DFT results

monoclinic C₂H₁₀BN in P2₁/c, No. 14, at 3 GPa; B1WC; theoretical smallest direct gap 7.769 eV
orthorhombic I₂Li₅N in Immm, No. 71; HSE06; density 3.113 g/cm³; mean distance to the nearest neighbour 2.164 Å; lattice constant a 4.054 Å; lattice constant b 6.441 Å; lattice constant c 12.36 Å; mean distance from the I site to its 6 nearest neighbours 2.915 Å
tetragonal BiIn₂N in P4/nmm, No. 129, on the lattice of La2NBi; PBEsol+SOC; density of states within about 0.2 eV of the Fermi level 0.536 states/eV per atom
CaCu2O3 in Pmmn; HISS; theoretical band gap 0.00 eV
tetragonal SnV₇ in I4/mmm, No. 139; HSE06; elastic constant C33 302.0 GPa; elastic constant C44 15.65 GPa; Poisson's ratio (Hill average) 0.400; longitudinal speed of sound in a polycrystal 5.982 km/s; transverse speed of sound in a polycrystal 2.443 km/s; elastic Debye temperature 341.6 K
wolframite-type MgWO4 in P2/c, +0.75% uniaxial strain along [100]; mBJ; hole mass (harmonic mean over directions) 2.938 m_e
monoclinic FeP₆Pt in C2/m, No. 12; PET-OMat-S (machine-learned potential); shear modulus (Hill average) 108.1 GPa; Young's modulus (Hill average) 259.5 GPa; Poisson's ratio (Hill average) 0.200; longitudinal speed of sound in a polycrystal 7.037 km/s; transverse speed of sound in a polycrystal 4.308 km/s; elastic Debye temperature 567.2 K
trigonal Au₄Cd₃Zr₂ in P3̄m1, No. 164; SOGGA; energy of formation -0.38 eV per atom